Relaxed structures from a DFT study of these cases:
- C on O's site with added H near the interface of amorphous Al2O3 on amorphous InGaZn4O7
- C on O's site near the interface of amorphous Al2O3 on amorphous InGaZn4O7

They can include metastable forms and reference structures, such as a clean host or a free molecule. Learned potentials proposed many of the starting structures, and made any amorphous part.

A periodic cell (Al52CGa11HIn11O154Zn44, charge +2, net moment 1 μB), relaxed in r2SCAN:
274
Lattice="11 0 0 0 11 0 0 0 25.5228" pbc="T T T"
Al 3.623 1.368 0.014
Zn 3.575 4.358 0.077
Zn 0.553 1.339 0.202
O 5.499 3.83 0.159
Zn 2.353 6.888 0.229
O 8.59 7.798 0.209
Al 10.673 4.595 0.343
Zn 5.097 8.663 0.393
Ga 6.645 0.507 0.523
Zn 10.541 7.902 0.487
O 7.014 9.742 0.607
In 7.575 5.851 0.672
O 3.201 8.821 0.762
Zn 8.623 2.311 1.41
O 2.986 5.602 1.434
O 5.994 7.231 1.443
O 3.944 1.884 1.679
O 10.415 1.547 1.828
O 7.744 3.965 2.031
O 6.882 1.353 2.141
O 10.829 4.47 2.133
O 0.819 7.617 2.129
In 7.732 8.459 2.165
In 5.704 3.167 2.258
Zn 4.461 6.51 2.372
Zn 1.327 5.719 2.527
O 8.61 6.566 2.546
Zn 2.338 8.873 2.557
Zn 10.614 10.889 2.777
Ga 3.04 0.948 2.992
O 1.639 10.677 2.974
O 9.509 9.328 3.085
Zn 0.324 2.774 3.165
O 4.854 4.834 3.282
In 8.945 4.786 3.587
Zn 10.504 7.683 3.574
O 3.761 7.906 3.594
O 6.955 9.606 3.716
O 2.147 2.392 3.81
O 4.392 10.964 3.773
Zn 6.367 0.611 3.873
Zn 5.174 9.055 4.325
O 5.458 2.444 4.416
O 1.903 5.463 4.412
In 3.391 3.859 4.633
O 10.192 3.366 4.706
Zn 5.798 5.711 4.732
Ga 8.651 9.983 4.743
O 10.274 0.178 4.816
O 0.952 8.464 4.896
O 9.918 6.362 4.987
Zn 2.574 7.264 5.02
Zn 1.117 10.428 4.962
O 7.573 4.937 5.235
O 6.454 7.363 5.418
O 7.638 0.38 5.492
Zn 4.311 0.634 5.61
In 0.335 4.861 5.741
Zn 9.391 1.593 5.915
Ga 8.197 6.783 5.865
O 4.65 4.687 6.034
O 2.445 0.246 6.128
O 8.938 8.701 6.105
In 6.439 3.247 6.162
O 4.936 9.718 6.199
O 1.803 3.568 6.623
In 10.912 8.108 6.67
Zn 1.433 1.656 6.848
O 3.213 7.657 6.794
Zn 5.24 7.91 6.902
Zn 6.513 10.687 6.968
O 5.389 1.42 7.061
O 8.196 2.521 7.159
Zn 2.979 9.617 7.252
O 0.551 6.214 7.411
O 10.68 1.483 7.581
O 8.649 6.646 7.686
Zn 4.589 5.092 7.922
O 1.005 9.387 7.884
O 6.16 4.033 8.21
Zn 2.295 6.832 8.256
O 5.531 6.748 8.388
Zn 4.157 1.308 8.503
Ga 1.883 3.771 8.484
Zn 9.665 2.871 8.558
O 6.65 9.558 8.593
Zn 0.062 10.909 8.625
Zn 6.986 2.385 8.755
Zn 7.229 5.609 8.796
In 8.463 8.479 8.769
O 2.475 2.072 8.921
Zn 10.173 5.7 8.874
O 3.016 5.084 9.05
O 3.855 10.31 8.957
O 0.296 3.994 9.357
O 8.697 4.447 9.402
O 9.415 10.156 9.584
Zn 5.826 7.955 9.817
O 5.611 1.561 9.931
O 2.525 7.593 10.005
O 8.457 2.021 10.143
Zn 5.481 10.558 10.088
O 10.479 7.13 10.175
O 7.586 7.198 10.226
O 0.994 0.067 10.381
In 2.516 9.625 10.437
Ga 8.316 0.271 10.667
In 2.225 1.67 11.037
Zn 3.424 5.209 11.011
Ga 8.356 3.731 11.13
Ga 1.073 7.167 11.075
Zn 0.306 4.313 11.321
Zn 10.551 9.808 11.26
Ga 5.36 2.619 11.409
O 6.896 10.345 11.361
O 3.637 3.244 11.457
O 6.551 4.036 11.525
O 3.666 0.035 11.616
Zn 8.948 6.931 11.587
O 5.116 7.534 11.635
O 9.555 4.989 11.845
O 1.091 8.797 11.942
O 0.592 2.531 12.048
C 4.755 6.4 11.972
O 1.569 5.655 12.068
O 9.424 0.178 12.168
O 9.295 8.585 12.58
Ga 10.116 1.698 12.855
O 8.576 2.747 12.954
Zn 6.388 5.379 12.991
Zn 7.777 9.678 12.98
O 5.624 1.619 13.126
Al 4.138 0.349 13.273
H 3.708 5.004 13.641
Zn 10.942 8.676 13.601
O 8.02 6.182 13.721
Zn 9.662 5.193 13.793
O 3.046 1.562 13.851
Al 1.586 5.848 14.019
O 2.816 7.295 14.008
Ga 7.182 2.41 14.096
Zn 1.434 2.578 14.111
O 3.03 4.533 14.152
O 0.07 6.855 14.213
Zn 4.367 2.896 14.255
O 0.289 4.269 14.281
Zn 4.713 6.884 14.271
O 4.168 9.918 14.346
O 10.958 1.308 14.39
O 6.22 3.992 14.426
O 6.204 8.127 14.415
O 7.129 10.527 14.602
O 1.191 9.683 14.731
Al 2.753 8.85 14.871
Al 7.637 7.263 15.074
Al 5.712 9.669 15.33
Al 0.313 0.039 15.502
O 7.828 1.842 15.744
O 9.119 7.85 15.905
O 9.67 10.434 15.946
Al 8.064 0.124 15.95
O 1.488 5.727 15.99
O 4.441 5.764 16.005
Al 10.881 6.866 15.992
O 1.901 3.159 16.063
Al 0.311 4.226 16.111
Al 6.021 4.684 16.129
O 4.647 3.226 16.212
Al 3.133 4.424 16.209
O 9.932 5.44 16.435
O 6.975 6.257 16.359
O 3.16 8.34 16.537
O 5.282 0.136 16.582
O 6.44 8.926 16.817
O 0.954 0.511 16.974
Al 9.765 9.047 17.021
O 7.425 3.995 17.061
O 0.343 8.243 17.065
Al 4.747 1.726 17.206
O 10.724 3.033 17.223
Al 1.443 2.088 17.478
Al 8.489 5.344 17.514
Al 3.615 6.569 17.528
Al 7.734 2.3 17.562
O 7.675 0.164 17.724
Al 1.926 8.685 17.826
O 3.191 1.545 17.934
O 3.165 4.82 17.94
Al 6.517 7.53 17.959
Al 6.066 10.286 18.057
O 6.072 2.297 18.288
O 5.106 6.601 18.499
O 7.848 6.609 18.636
O 2.458 7.254 18.65
O 9.438 9.484 18.686
O 9.012 1.948 18.781
O 2.195 10.059 18.845
Al 10.382 3.185 19.009
O 9.244 4.591 19.023
O 1.307 2.941 19.062
O 6.041 8.873 19.181
Al 9.021 0.221 19.256
Al 3.26 0.4 19.267
O 5.036 0.157 19.353
Al 2.575 4.208 19.514
Al 5.734 3.13 19.796
O 3.967 3.136 20.128
O 6.501 4.7 20.058
O 1.168 5.329 20.051
O 0.714 8.438 20.145
Al 9.985 8.511 20.068
Al 8.29 5.597 20.158
Al 5.247 5.944 20.16
O 10.666 0.293 20.267
Al 2.012 6.996 20.352
Al 1.168 10.159 20.45
O 9.435 6.961 20.496
O 7.773 10.977 20.525
O 3.603 5.602 20.649
Al 5.035 8.666 20.633
O 2.421 0.429 20.823
Al 6.091 0.388 20.904
O 10.533 3.075 20.891
O 3.3 8.364 20.994
O 5.897 2.104 21.205
O 5.861 7.188 21.249
Al 0.596 4.386 21.406
O 9.43 9.199 21.602
Al 10.747 1.492 21.664
O 5.305 10.015 21.688
Al 4.219 2.666 21.89
O 8.374 5.552 22.023
O 2.211 3.788 22.058
O 1.831 6.652 22.145
Al 9.018 7.318 22.198
Al 8.414 10.547 22.213
O 0.914 10.088 22.381
O 9.241 1.185 22.523
Al 3.291 5.367 22.536
Al 2.331 0.34 22.612
O 3.946 1.166 22.796
O 4.717 4.122 22.827
Al 2.961 8.101 22.763
O 1.056 1.655 22.932
O 6.846 0.348 22.984
O 10.803 4.817 22.956
Al 5.972 7.239 23.145
O 7.644 7.909 23.076
O 4.197 6.867 23.197
Al 8.961 4.59 23.341
O 10.428 7.528 23.274
O 7.552 3.401 23.406
Al 10.615 9.333 23.432
Al 5.068 10.578 23.411
O 3.246 9.863 23.497
Al 7.898 1.687 23.562
Al 0.79 6.378 23.652
Al 1.621 3.297 23.781
O 8.966 9.982 23.882
Al 6.039 4.221 24.021
O 2.282 5.128 24.112
O 5.76 8.9 24.11
O 1.899 7.901 24.213
O 6.504 5.888 24.262
Al 7.726 8.912 24.581
O 3.002 2.752 24.742
Al 2.111 9.582 25.027
O 5.054 0.423 25.092
O 0.382 3.171 25.114
O 9.076 4.768 25.114
O 0.288 9.565 25.134
O 8.012 1.48 25.283
O 0.353 6.159 25.435
O 2.18 0.336 25.5

A periodic cell (Al52CGa11HIn11O154Zn44, charge +3), relaxed in r2SCAN:
274
Lattice="11 0 0 0 11 0 0 0 25.5228" pbc="T T T"
O 2.205 0.329 0.012
Al 3.648 1.36 0.035
Zn 3.6 4.398 0.054
Zn 0.57 1.326 0.184
O 5.552 3.918 0.157
O 8.576 7.753 0.178
Zn 2.291 6.952 0.346
Al 10.697 4.584 0.36
Zn 10.533 7.908 0.426
Zn 5.109 8.651 0.384
Ga 6.666 0.501 0.511
In 7.568 5.822 0.647
O 7.017 9.73 0.592
O 3.226 8.836 0.787
Zn 8.632 2.323 1.385
O 3 5.598 1.446
O 6.029 7.204 1.431
O 3.98 1.889 1.693
O 10.427 1.564 1.813
O 7.772 3.996 2.042
O 6.898 1.369 2.116
O 0.872 7.615 2.091
In 7.75 8.454 2.131
In 5.731 3.196 2.24
O 10.846 4.479 2.154
Zn 4.475 6.523 2.361
Zn 1.35 5.712 2.556
O 8.716 6.619 2.591
Zn 2.369 8.886 2.598
Zn 10.669 10.902 2.75
Ga 3.055 0.956 3
O 9.537 9.362 2.993
O 1.662 10.683 3.004
Zn 0.324 2.772 3.158
O 4.894 4.872 3.287
Zn 10.476 7.664 3.491
In 8.945 4.812 3.615
O 3.799 7.903 3.61
O 6.959 9.591 3.676
Zn 6.32 0.618 3.828
O 2.153 2.405 3.8
O 4.389 10.976 3.803
O 5.482 2.494 4.362
O 1.939 5.459 4.432
Zn 5.242 8.986 4.397
In 3.434 3.848 4.575
Ga 8.662 10.017 4.633
O 10.182 3.365 4.702
O 10.295 0.183 4.793
Zn 5.76 5.754 4.787
O 0.96 8.411 4.84
Zn 2.619 7.278 5.047
Zn 1.096 10.371 4.999
O 9.951 6.353 5.052
O 7.573 5.01 5.262
O 7.667 0.444 5.37
O 6.377 7.384 5.539
Zn 4.262 0.531 5.663
In 0.358 4.831 5.719
Zn 9.401 1.581 5.904
Ga 8.156 6.868 5.877
O 8.92 8.683 5.906
O 4.62 4.672 6.028
In 6.441 3.239 6.119
O 2.406 0.19 6.194
O 5.003 9.747 6.199
O 1.745 3.527 6.633
In 10.811 7.991 6.555
O 3.256 7.676 6.827
Zn 1.407 1.608 6.923
Zn 6.605 10.768 6.864
O 5.372 1.445 7.031
O 8.176 2.495 7.143
Zn 5.309 8.077 7.132
O 0.537 6.153 7.425
Zn 2.821 9.559 7.372
O 10.646 1.437 7.641
O 8.678 6.819 7.737
O 0.827 9.331 7.721
Zn 4.597 5.089 7.897
O 6.188 4.036 8.143
Zn 2.277 6.797 8.212
O 6.741 9.585 8.398
Zn 4.126 1.157 8.471
Zn 9.613 2.859 8.539
Ga 1.874 3.774 8.469
O 5.567 6.715 8.482
Zn 0.005 10.793 8.631
Zn 6.87 2.345 8.738
Zn 7.272 5.608 8.66
O 2.463 2.054 8.866
Zn 10.208 5.727 8.902
O 3.036 5.059 9.044
In 8.37 8.497 9.045
O 3.848 10.262 8.956
O 0.318 3.963 9.422
O 8.713 4.517 9.383
O 9.438 10.16 9.718
O 5.594 1.338 9.868
O 2.459 7.65 9.885
Zn 5.701 10.213 9.957
O 8.39 2.102 10.075
Zn 5.553 7.41 10.223
O 10.466 7.105 10.264
O 1.11 10.921 10.325
O 7.498 7.18 10.435
In 2.799 9.592 10.654
Ga 8.446 0.413 10.792
In 1.917 1.715 10.916
Zn 3.556 4.991 10.992
Ga 1.121 7.233 11.035
Ga 8.364 3.754 11.088
O 6.3 4.188 11.074
O 4.711 8.708 11.272
Ga 4.884 1.845 11.427
Zn 0.344 4.462 11.351
Zn 10.692 9.969 11.436
O 7.025 10.459 11.393
O 3.511 3.062 11.472
C 5.56 5.11 11.557
Zn 8.989 7.005 11.695
O 3.585 0.382 11.86
O 9.528 5.002 11.877
O 1.768 5.731 12.023
O 1.224 8.79 12.032
O 9.65 0.469 12.175
O 0.607 2.719 12.17
O 9.427 8.71 12.612
O 8.308 2.732 12.777
Zn 7.8 9.682 12.998
Ga 10.079 2.02 13.131
Zn 6.565 5.696 13.134
Zn 4.814 8.129 13.052
O 5.517 1.649 13.227
Al 4.031 0.487 13.581
Zn 0.036 8.579 13.661
Zn 9.69 5.28 13.827
O 8.146 6.391 13.802
Al 1.967 6.024 13.941
O 3.19 7.391 13.954
Ga 7.077 2.466 14.106
Zn 1.524 2.641 14.115
Zn 4.301 3.222 14.165
O 2.724 4.396 14.238
O 0.217 6.669 14.168
O 6.386 8.346 14.165
O 0.182 1.171 14.315
O 10.395 3.634 14.403
O 6.207 4.138 14.365
O 4.246 9.9 14.376
O 3.13 1.619 14.457
O 7.233 10.679 14.591
O 1.302 9.57 14.808
Al 2.876 8.813 15.008
H 4.215 6.361 15.222
Al 7.629 7.43 15.162
Al 5.859 9.798 15.321
Al 0.401 10.963 15.5
O 7.824 1.933 15.71
Al 8.195 0.228 15.945
O 1.762 6.005 15.915
O 9.738 10.381 15.907
O 4.299 5.734 15.964
Al 0.106 6.746 16.033
O 9.195 7.746 15.956
Al 10.692 3.7 16.122
Al 2.781 4.457 16.142
Al 5.992 4.716 16.124
O 1.435 3.217 16.238
O 4.652 3.307 16.199
O 6.696 6.401 16.22
O 5.356 0.14 16.573
O 10.138 5.36 16.588
O 3.238 8.322 16.644
O 6.624 8.923 16.696
O 0.925 0.493 17.01
O 7.475 4.155 17.017
Al 9.806 9 17.025
Al 4.853 1.795 17.131
O 0.4 8.214 17.076
O 9.84 2.787 17.292
Al 1.612 1.952 17.53
Al 3.511 6.505 17.521
Al 7.969 2.466 17.58
Al 8.655 5.318 17.629
O 7.796 0.17 17.706
Al 6.451 7.456 17.83
O 3.297 1.534 17.925
O 3.051 4.755 17.885
Al 1.943 8.66 17.902
Al 6.17 10.304 18.031
O 6.177 2.36 18.205
O 5.066 6.48 18.418
O 7.824 6.585 18.545
O 2.429 7.198 18.684
O 9.478 9.479 18.686
O 2.282 10.067 18.848
O 1.117 2.934 18.905
O 5.915 8.816 19.02
O 8.769 1.955 19.208
Al 10.227 3.061 19.167
O 9.255 4.594 19.16
O 5.151 0.178 19.344
Al 8.991 0.196 19.307
Al 3.383 0.378 19.284
Al 2.523 4.182 19.48
Al 5.777 3.104 19.747
O 3.963 3.118 20.075
O 6.5 4.699 20.069
O 1.161 5.282 20.081
Al 5.223 5.921 20.113
O 0.745 8.441 20.112
Al 10.014 8.542 20.082
Al 8.217 5.632 20.194
O 10.706 0.281 20.258
Al 2.028 6.958 20.381
Al 1.218 10.165 20.439
O 9.325 7.039 20.471
O 3.589 5.586 20.634
Al 5.027 8.66 20.574
O 7.762 10.782 20.554
O 2.471 0.456 20.804
Al 6.138 0.372 20.944
O 10.594 3.02 20.976
O 3.301 8.349 20.99
O 5.911 2.098 21.176
O 5.874 7.184 21.172
Al 0.616 4.36 21.454
Al 10.777 1.422 21.712
O 9.565 9.216 21.666
O 5.289 9.992 21.663
Al 4.235 2.66 21.857
O 8.416 5.563 22.043
O 2.242 3.748 22.06
O 1.841 6.638 22.159
Al 9.05 7.313 22.209
Al 8.416 10.475 22.244
O 0.969 10.093 22.357
O 9.245 1.123 22.518
Al 3.315 5.348 22.53
Al 2.374 0.335 22.603
O 3.982 1.161 22.782
O 4.741 4.113 22.802
Al 2.986 8.088 22.77
O 6.841 0.337 22.956
O 1.089 1.621 22.978
O 10.824 4.811 22.985
O 7.647 7.975 22.992
Al 5.993 7.245 23.086
O 4.23 6.851 23.156
O 10.454 7.507 23.294
O 7.578 3.393 23.385
Al 8.988 4.58 23.354
Al 10.633 9.33 23.389
Al 5.073 10.566 23.4
Al 7.909 1.672 23.536
O 3.268 9.858 23.504
Al 0.831 6.361 23.678
Al 1.671 3.277 23.803
O 8.975 9.961 23.915
Al 6.068 4.236 23.984
O 2.306 5.106 24.103
O 5.771 8.882 24.1
O 6.561 5.902 24.193
O 1.946 7.88 24.236
Al 7.718 8.894 24.569
O 3.063 2.752 24.755
Al 2.137 9.581 25.032
O 5.072 0.415 25.088
O 0.428 3.169 25.134
O 9.092 4.733 25.134
O 0.314 9.564 25.1
O 8.021 1.479 25.26
O 0.363 6.15 25.446

A periodic cell (Al52CGa11HIn11O154Zn44, charge +1), relaxed in r2SCAN:
274
Lattice="11 0 0 0 11 0 0 0 25.5228" pbc="T T T"
Al 3.625 1.364 0.04
Zn 3.573 4.411 0.052
Zn 0.554 1.344 0.193
O 5.528 3.922 0.165
O 8.555 7.753 0.16
Al 10.68 4.588 0.358
Zn 2.232 6.988 0.392
Zn 10.505 7.91 0.445
Zn 5.084 8.641 0.38
Ga 6.64 0.501 0.519
O 6.997 9.731 0.576
In 7.552 5.815 0.664
O 3.204 8.858 0.788
Zn 8.606 2.31 1.412
O 2.98 5.609 1.438
O 5.998 7.202 1.421
O 3.952 1.88 1.697
O 10.412 1.563 1.811
O 6.864 1.372 2.118
O 7.752 3.983 2.053
O 10.841 4.476 2.147
O 0.873 7.607 2.086
In 7.736 8.45 2.116
In 5.697 3.204 2.269
Zn 4.454 6.521 2.382
O 8.669 6.593 2.547
Zn 1.349 5.696 2.586
Zn 2.366 8.901 2.625
Zn 10.687 10.896 2.754
O 9.538 9.354 2.939
Ga 3.04 0.963 3.036
O 1.654 10.684 3.018
Zn 0.31 2.769 3.166
O 4.847 4.872 3.31
Zn 10.482 7.679 3.515
In 8.928 4.813 3.628
O 3.786 7.912 3.616
O 6.95 9.615 3.627
O 2.14 2.424 3.798
O 4.372 10.99 3.828
Zn 6.28 0.639 3.852
O 5.477 2.522 4.37
O 1.939 5.459 4.448
Zn 5.279 8.947 4.414
Ga 8.64 10.034 4.585
O 10.171 3.354 4.702
In 3.412 3.831 4.663
O 10.276 0.179 4.763
Zn 5.721 5.741 4.82
O 0.922 8.385 4.843
O 9.947 6.313 5.002
Zn 2.602 7.295 5.069
Zn 1.035 10.335 5.088
O 7.667 0.468 5.332
O 7.552 5.012 5.266
O 6.348 7.393 5.489
Zn 4.237 0.471 5.717
In 0.36 4.806 5.734
O 8.906 8.661 5.789
Zn 9.405 1.583 5.906
Ga 8.118 6.873 5.851
O 4.617 4.675 6.086
O 2.386 0.165 6.205
In 6.419 3.243 6.166
O 5.095 9.756 6.176
O 1.79 3.521 6.63
In 10.745 7.939 6.573
O 3.233 7.725 6.833
Zn 6.636 10.844 6.877
O 5.338 1.463 7.027
Zn 1.453 1.598 6.993
O 8.164 2.465 7.151
Zn 5.298 8.15 7.189
O 0.557 6.137 7.402
Zn 2.72 9.555 7.47
O 10.648 1.463 7.61
O 0.722 9.408 7.592
O 8.75 6.877 7.67
Zn 4.658 5.13 7.983
O 6.224 4.04 8.185
Zn 2.327 6.733 8.198
O 5.641 6.776 8.438
O 6.773 9.723 8.421
Ga 1.927 3.76 8.494
Zn 4.188 1.137 8.562
Zn 9.63 2.862 8.56
Zn 10.991 10.829 8.644
Zn 7.308 5.655 8.711
Zn 6.909 2.329 8.759
O 2.483 2.029 8.863
Zn 10.226 5.718 8.901
O 3.847 10.244 8.946
In 8.343 8.552 9.011
O 3.061 5.053 9.079
O 0.335 3.97 9.384
O 8.733 4.513 9.362
O 9.457 10.17 9.721
O 2.399 7.675 9.828
O 5.63 1.373 9.922
O 8.435 2.102 10.106
Zn 5.699 10.132 10.056
O 10.493 7.084 10.243
O 7.627 7.184 10.346
O 1.121 10.866 10.275
Zn 5.623 6.968 10.412
In 2.855 9.531 10.692
Ga 8.474 0.405 10.814
In 2.055 1.59 10.958
Ga 1.125 7.205 11.019
Ga 8.284 3.783 11.095
Zn 3.507 4.98 11.192
O 4.792 8.617 11.182
O 6.338 4.009 11.278
Zn 0.335 4.384 11.325
Ga 5.272 2.424 11.36
Zn 10.731 9.931 11.414
O 7.08 10.428 11.418
O 3.54 3.009 11.501
C 5.401 5.362 11.569
Zn 9.019 6.983 11.66
O 3.431 0.206 11.875
O 9.54 4.974 11.858
O 1.734 5.71 12.039
O 1.224 8.734 12.049
O 0.667 2.657 12.14
O 9.696 0.413 12.193
O 9.445 8.652 12.646
O 8.384 2.697 12.818
Zn 4.887 8.034 12.967
Zn 7.829 9.65 13.014
O 5.587 1.671 13.13
Ga 10.131 1.989 13.096
Zn 6.486 5.616 13.112
Al 4.094 0.535 13.44
Zn 0.06 8.55 13.673
Zn 9.692 5.27 13.806
O 8.109 6.306 13.787
Al 2.013 6.037 13.919
O 3.213 7.412 13.938
Zn 4.337 3.295 14.04
Ga 7.112 2.413 14.102
Zn 1.569 2.639 14.087
O 0.288 6.65 14.249
O 6.408 8.362 14.152
O 2.717 4.417 14.263
O 4.276 9.958 14.335
O 0.194 1.209 14.358
O 3.218 1.674 14.369
O 10.489 3.682 14.395
O 6.242 4.066 14.409
O 7.247 10.696 14.597
O 1.308 9.585 14.805
Al 2.918 8.876 14.942
Al 7.621 7.384 15.102
H 4.248 6.35 15.196
Al 5.845 9.817 15.283
Al 0.408 10.967 15.503
O 7.843 1.922 15.751
O 4.341 5.736 15.948
O 9.748 10.392 15.927
Al 8.193 0.215 15.968
O 1.886 6.033 16.045
O 9.112 7.771 15.97
Al 10.737 3.721 16.112
Al 6 4.718 16.109
Al 0.23 6.714 16.085
O 4.602 3.332 16.205
Al 2.875 4.394 16.153
O 6.71 6.403 16.223
O 1.47 3.217 16.258
O 5.351 0.177 16.562
O 10.184 5.386 16.62
O 3.235 8.386 16.601
O 6.497 8.938 16.702
O 0.943 0.486 17.019
O 7.487 4.179 17.018
Al 9.79 8.987 17.012
Al 4.839 1.81 17.104
O 0.394 8.223 17.072
O 9.866 2.824 17.284
Al 1.609 1.957 17.538
Al 3.432 6.499 17.454
Al 7.98 2.507 17.552
Al 8.657 5.363 17.611
O 7.781 0.103 17.722
Al 6.416 7.464 17.803
Al 1.962 8.703 17.844
O 3.295 1.542 17.934
O 3.084 4.737 17.913
Al 6.13 10.288 18.002
O 6.174 2.37 18.185
O 5.011 6.518 18.392
O 7.79 6.596 18.552
O 2.406 7.235 18.658
O 9.495 9.472 18.686
O 1.114 2.931 18.925
O 2.265 10.07 18.86
O 5.926 8.823 19.044
Al 10.22 3.077 19.147
O 8.772 1.947 19.165
O 9.234 4.606 19.152
O 5.135 0.176 19.342
Al 8.969 0.182 19.279
Al 3.37 0.384 19.285
Al 2.523 4.187 19.492
Al 5.763 3.103 19.726
O 6.468 4.704 20.049
O 3.957 3.105 20.091
O 1.142 5.299 20.066
Al 5.193 5.934 20.068
Al 10.008 8.54 20.086
Al 8.185 5.643 20.177
O 0.734 8.44 20.159
O 10.694 0.283 20.264
Al 2.01 6.979 20.359
Al 1.204 10.168 20.443
O 9.314 7.038 20.468
O 3.572 5.582 20.623
Al 5.025 8.657 20.573
O 7.763 10.796 20.559
O 2.462 0.452 20.81
Al 6.129 0.364 20.919
O 10.563 3.035 20.967
O 3.299 8.349 20.989
O 5.922 2.095 21.16
O 5.855 7.17 21.165
Al 0.586 4.38 21.439
Al 10.761 1.437 21.7
O 9.546 9.218 21.666
O 5.289 9.991 21.663
Al 4.261 2.648 21.852
O 2.206 3.769 22.044
O 8.385 5.566 22.034
O 1.831 6.643 22.149
Al 9.034 7.314 22.203
Al 8.41 10.488 22.243
O 0.952 10.102 22.372
O 9.237 1.135 22.528
Al 3.293 5.345 22.514
Al 2.36 0.34 22.608
O 3.978 1.16 22.777
O 4.724 4.104 22.805
Al 2.977 8.081 22.766
O 6.833 0.338 22.967
O 1.078 1.635 22.961
O 10.794 4.827 22.973
O 7.628 7.974 22.985
Al 5.978 7.234 23.076
O 4.217 6.839 23.15
O 10.441 7.508 23.284
O 7.557 3.393 23.391
Al 8.962 4.591 23.351
Al 10.618 9.328 23.391
Al 5.064 10.566 23.397
Al 7.896 1.674 23.548
O 3.258 9.856 23.496
Al 0.822 6.365 23.675
Al 1.658 3.284 23.788
O 8.961 9.962 23.912
Al 6.046 4.236 23.995
O 2.284 5.103 24.091
O 5.75 8.875 24.093
O 6.55 5.898 24.191
O 1.94 7.875 24.236
Al 7.697 8.896 24.56
O 3.047 2.757 24.752
Al 2.12 9.582 25.023
O 5.05 0.418 25.084
O 0.411 3.178 25.118
O 9.074 4.734 25.131
O 0.297 9.55 25.101
O 8.003 1.478 25.271
O 0.338 6.155 25.437
O 2.178 0.339 25.494
